Computed values

1. LaZnAl in Imm2: r²SCAN calculated energy band gap 0.0 eV